O4TaW in Cm; r²SCAN; density of states within about 0.2 eV of the Fermi level 0.330 states/eV per atom